We ran HSE06 on r2SCAN geometries on Se-substituted BAs (F-43m, As-site dopant fraction 6.25%, dopant concentration 2.3×10²¹ cm⁻³) (periodic dopants in charge state q = 0, undoped lattice parameters from r2SCAN, w/o SOC) (remark: not checked against measurements) and found that its doping-induced valence band edge shift (aligned at the host cores) is -0.143 eV, its Bloch character retained by the valence band edge is 99 %, its Se character of the VBM is 2.8 %, its dopant-induced CB edge shift (host-core reference) is -0.200 eV, its conduction-band-edge spectral weight after doping is 97 % and its percentage contribution of selenium to the conduction band minimum (CBM) is 7.0 %.
When the reaction CH3OH* → CH3* + OH* on Rh(111) precovered with 3.0 CH2CHCH2 per nm² (1.01 nm² cell) is calculated with harmonic transition-state theory on optB88-vdW//rev-vdW-DF2 (remark: the same calculation in rev-vdW-DF2 missed its lab check on clean surfaces' barriers; a lower path, on which other bonds change too, may exist), the log10 of the forward rate coefficient in s⁻¹ at 200 °C is -8.4, the log10 of the forward rate coefficient in s⁻¹ at 300 °C is -4.9, the log10 of the forward rate coefficient in s⁻¹ at 400 °C is -2.5, the log10 of the reverse rate coefficient in s⁻¹ per surface site at 300 °C, for unit coverages of the reacting species is -5.4 and the log10 of the unblocked reaction probability per gas-surface encounter at 300 °C (no blocking by the layer) is -15.4.
When vacancy-mediated migration of rhodium in tetragonal Al<sub>3</sub>Ru<sub>2</sub> (space group I4/mmm, #139) (on the Ru sublattice, in a pair with one Ru vacancy) is calculated with PBEsol on r2SCAN geometries (remark: not checked against measurements; an upper bound; activation energies built on it missed their lab check), the in-plane migration barrier, (001) plane is 3.22 eV, the upper-bound activation energy for migration in three dimensions is 6.72 eV and the maximum saddle-point energy of the dopant-moving jumps, with the lowest dopant–vacancy pair as zero is 3.01 eV.
When (CH<sub>3</sub>)<sub>3</sub>CNH<sub>2</sub> on NH-precovered Ir(111) (7.8 NH/nm²) (simulation cell of 1.03 nm² in the surface plane) is calculated with rev-vdW-DF2 (remark: this method missed its lab check on clean surfaces; the layer has a lower arrangement that the search missed), the adsorption energy E<sub>ads</sub> (negative = bound) is -0.63 eV.
When an ordered monolayer of the phosphonic acid C11H26NO3P (R-PO(OH)2 → RPO3H* + ½ H2, R = 11-aminoundecyl) on clean (110) facet of NiAl (packing density 3.46 molecules/nm², 2 per supercell) is calculated with optB88-vdW on rev-vdW-DF2 geometries (remark: not checked against measurements; noisy by about 0.05 eV), the work function of the surface without the monolayer is 4.90 eV.
We ran DFT (r2SCAN) on Pd diffusion along the coincidence-site-lattice interface between Ir(111) and O-terminated α-quartz SiO<sub>2</sub>(0001) (near-coincidence 13:4 cell, rotated through 13.9°, SiO<sub>2</sub> layer under -0.4% and -0.4% in-plane strain) (remark: this method missed its lab check; an idealized interface) and found that its vacancy-mediated migration barrier of substitutional Pd on Ir sites along [-101], as an Pd–vacancy pair is 3.22 eV, its vacancy-mediated migration barrier of substitutional Pd on Ir sites along [1-21], as an Pd–vacancy pair is 3.22 eV, its Pd interstitial(cy) migration barrier along [-101] is 1.89 eV and its Pd interstitial(cy) migration barrier along [1-21] is 1.89 eV.
When Zn<sub>2</sub>SnO<sub>4</sub> (P<sub>4122</sub>) doped with 3.1×10^21 cm^-3 Mo on Sn sites (25% substitution) (periodic dopants in charge state q = 0, undoped lattice parameters from r2SCAN, w/o SOC) is calculated with DFT (r2SCAN) (remark: not checked against measurements), the doping-induced valence band edge shift (aligned at the host cores) is -0.023 eV, the Bloch character retained by the valence band edge is 95 %, the Mo character of the VBM is 0.5 %, the VBM spin splitting (minority − majority) is 0.027 eV, the dopant-induced CB edge shift (host-core reference) is 0.296 eV and the conduction-band-edge spectral weight after doping is 85 %.
When an O atom (bonded to 1 Ti at 1.87 Å and 2 Hf at 2.07 to 2.27 Å; 2.0 Å from the defect's centre; 2.1 Å into the monoclinic HfO2(010) from the electrode's outer plane) at a Ti vacancy (in the electrode's outer plane) in a stack of monoclinic HfO<sub>2</sub>(010) sandwiched between TiN(001) electrodes with an excess of 3.7 O atoms/nm² is calculated with LAK ΔSCF on r2SCAN geometries (remark: atoms' shifts narrowly missed their lab check; one small model of the interface; includes a wider rearrangement of the stack; atoms move off their sites), the O 1s CLS vs. the same atom with the defect absent is 0.50 eV.
When the reaction Pt(CH3)3(Cp)* → Pt(CH3)2(Cp)* + CH3* on Si-terminated PtSi(011) (axes b < a < c) precovered with 17.7 Pt per nm² (1.58 nm² cell) is calculated with r2SCAN+rVV10//rev-vdW-DF2 (remark: the same calculation in rev-vdW-DF2 missed its lab check on clean surfaces' barriers; the barrier may be far too high, as the path may not begin at the reactant's lowest pose; it binds differently on the clean surface), the E<sub>TS</sub>(covered) − E<sub>TS</sub>(clean), both relative to the gas phase is -0.57 eV.
We ran optB86b-vdW on r2SCAN geometries on iridium incorporated on the molybdenum sublattice in orthorhombic CMo<sub>2</sub> (space group Pbcn, #60) (rich limits from the elemental reference phases or the onset of spontaneous vacancy formation, neglecting secondary compound phases) (remark: not checked against measurements) and found that its defect formation energy of dissolved Ir, Mo-rich chemical potentials, bulk Ir reference is 1.22 eV and its defect formation energy of dissolved Ir, C-rich chemical potentials, bulk Ir reference is 0.94 eV.
We ran RPBE//rev-vdW-DF2 on Mo(NH<sub>3</sub>)Cl<sub>5</sub>* → Mo(HCl)(NH<sub>2</sub>)Cl<sub>4</sub>* on the Mo/N-terminated β-Mo<sub>2</sub>N(001) surface (remark: this method puts whole depositions too far uphill) and found that its ΔE<sub>rxn</sub> (species adsorbed separately) is 1.19 eV.
We ran RPBE at r2SCAN's lattice on a vacancy–silicon defect pair (Vac<sub>Sb</sub>–Si<sub>Sb</sub>) in zinc blende GaSb (charge 0, C1 symmetry, local vibrational mode: the 3rd highest of 3) and found that its vibrational wavenumber in the harmonic approximation using a cell with 64 sites and a single k point is 318 cm⁻¹.
When the layered hexagonal polymorph of AlN (kept unbuckled) with yttrium on 8.33% of all metal sites (those of one basal plane filled before the adjacent plane is started) (Al<sub>44</sub>Y<sub>4</sub>N<sub>48</sub> cell at its equilibrium lattice parameters) is calculated with r2SCAN+rVV10, the unit-cell volume per cation site is 20.65 Å3 and the unit-cell c/a ratio is 1.259.
When the reaction N-H* + VCl4 → N-VCl3* + HCl (first ligand exchange) on β-Si<sub>3</sub>N<sub>4</sub>(0001) surface with 6.0 NH<sub>2</sub>/nm² and 6.0 NH/nm² (1.50 nm² slab cell) is calculated with r2SCAN+rVV10 (remark: not checked against measurements), the ΔE<sub>ads</sub> before reaction (negative if bound) is -1.01 eV.
When Si nitride Si-N bond cleavage by OH⁻ (Si(OH)<sub>3</sub>-NHSiH<sub>3</sub> cluster, aqueous phase) (1 additional explicit water molecule(s), etchant 1 mol/L, associative pathway) is calculated with r2SCAN-D4/SMD//B3LYP-D4 (remark: this method missed its lab check; with so few waters the barrier may be far off; ωB97M-V's Si-N barriers are far below those from measured etch rates), the Gibbs free energy barrier at 25 °C (largest rise from the reactants or any preceding minimum) is 51.4 kJ mol⁻¹ and the log10(k<sub>Eyring</sub>/s⁻¹) per bond at 25 °C with 1 mol/L etchant is 3.8.
When F segregated at the Σ7 (321)[-111] symmetric tilt grain boundary in fcc Cu (solute at the Cu site with the most free volume, 1 atom per 0.96 nm²) is calculated with DFT (r2SCAN) (remark: this method missed its lab check), the dopant or impurity segregation energy, bulk Cu substitutional site as zero (negative if trapped) is -0.61 eV.
When Ba+W co-substituted Hf<sub>0.5</sub>Zr<sub>0.5</sub>O<sub>2</sub> with the tetragonal P42/nmc structure (cation-site fractions: 6.25% Ba, 6.25% W) (relaxed lattice parameters and positions (zero stress), one Hf<sub>14</sub>Zr<sub>14</sub>Ba<sub>2</sub>W<sub>2</sub>O<sub>64</sub> SQS, no configurational averaging) is calculated with DFT (r2SCAN) (remark: the same calculation in r2SCAN+rVV10 missed its lab check; the tetragonal cell is distorted, and is tetragonal only on average), the ΔE relative to the polar Pca2_1 phase is -15.7 meV per formula unit.
When the reaction of Sn(CH<sub>3</sub>O)Cl with CH<sub>3</sub>OH to form Sn(CH<sub>3</sub>O)<sub>2</sub> and HCl in the gas phase is calculated with ωB97X-D3(BJ), the Sn-O distance (new bond, first product) is 1.98 Å, the Mayer bond order of the new Sn-O bond in the first product is 0.87, the Hirshfeld charge of Sn in the first product is 0.51 e, the distance between the newly bonded H and Cl atoms in the second product is 1.28 Å and the H–Cl Mayer bond order in the second product (new bond) is 0.99.
When Ag migration by the interstitial mechanism in NbB2 (space group P6/mmm) is calculated with RPBE on r2SCAN geometries (remark: not checked against measurements), the in-plane migration barrier, (001) plane is 3.82 eV, the upper-bound activation energy for migration in three dimensions is 3.85 eV, the highest saddle-point energy along the Ag diffusion path relative to bulk Ag is 13.11 eV, the energy of the true interstitial relative to the lowest-energy configuration, in which it occupies a host site is 3.71 eV and the activation energy for migration as a true interstitial, with no stop on a host atom's site is 0.10 eV.
When Si(CH<sub>3</sub>)(OH)<sub>2</sub>–CH<sub>3</sub> + H<sub>3</sub>O⁺(aq) (Si–C acid hydrolysis, low-k OSG cluster model) (explicit solvation by 3 extra waters, 1 molar etchant, dissociative channel) is calculated with r2SCAN-D4/SMD//B3LYP-D4 (remark: this method missed its lab check; probably too high, as the hydronium must stay beside the bond), the Gibbs free energy barrier at 25 °C (largest rise from the reactants or any preceding minimum) is 144.8 kJ mol⁻¹ and the log10(k<sub>Eyring</sub>/s⁻¹) per bond at 25 °C with 1 mol/L etchant is -12.6.
When a surface Hf atom (bonded to 5 F and 2 O, and to O of the adsorbate; 1.2 Å below the adsorbate-free surface's top heavy atom) beside adsorbed atomic O on surface-fluorinated (-111)-oriented monoclinic HfO<sub>2</sub> (fluorine areal density 18.3 nm⁻²) (surface concentration Γ = 0.76 nm⁻²) is calculated with HSE06 ΔSCF on r2SCAN+rVV10 geometries (remark: its lab check passed, but had no case like this; the surface is metastable, as it has a lower form; its calibration, in a metal, may not carry over; a bond of the surface opens; less sure for a transition metal in a compound), the E<sub>B</sub>(Hf 4f7/2) (adsorbate-free surface E<sub>vac</sub> = 0, calibrated to one experimental line) is 25.50 eV.
When the reaction of Al(C<sub>2</sub>H<sub>5</sub>)<sub>2</sub>(OH) with H<sub>2</sub>O to form Al(C<sub>2</sub>H<sub>5</sub>)(OH)<sub>2</sub> and C<sub>2</sub>H<sub>6</sub> in the gas phase is calculated with ωB97M-V//ωB97X-D3(BJ), the Eckart tunnelling correction κ for the highest-energy TS at 100 °C is 1, the Eckart tunnelling correction κ for the highest-energy TS at 200 °C is 1, the Eckart tunnelling correction κ for the highest-energy TS at 300 °C is 1 and the Eckart tunnelling correction κ for the highest-energy TS at 400 °C is 1.
When an H atom (of a hydroxyl; nearest O at 0.992 and 1.73 Å; its O has In at 2.13 Å (which has 6 O), In at 2.16 Å (6 O)) at interstitial H (charge +1; as a hydroxyl; nearest metals In at 2.6 Å, In at 2.7 Å, In at 3.0 Å, In at 3.1 Å and In at 3.1 Å) in non-crystalline In-Zn oxide of metal composition In:Zn = 2:1 is calculated with LAK on r2SCAN geometries (remark: such values missed their lab check, which had only other elements; a learned potential made the glass; includes a lasting rearrangement of the glass), the quadrupolar coupling C_Q(²H) is 0.213 MHz and the quadrupole asymmetry parameter η is 0.06.
We ran DD-PBE0 on HSE06 geometries on a zirconium–boron defect pair (Zr<sub>Al</sub>–B<sub>Al</sub>) in wurtzite AlN (space group P6<sub>3</sub>mc, #186) (charge 0, spin 1/2, about C1 symmetry, nucleus: Zr with 5 N at 2.08 to 2.77 Å, part of the defect and with the most spin) (remark: hardly checked against measurements for such a metal; much of the isotropic part may be the PAW potential's error; the isotropic part is numerically unsure by about 3 MHz; the orbital term is left out, and may be large; the isotropic part lacks core polarization) and found that its a<sub>iso</sub>(⁹¹Zr) is 60.5 MHz.